When Cd₂P₂O₇ (C2/m, monoclinic) is calculated with PBE, the mean P-site bond distance (CN = 4) is 1.555 Å.

When AlGa₄InP₆ (Cm, monoclinic) is calculated with PBEsol, the mean P-site bond distance (CN = 4) is 2.390 Å.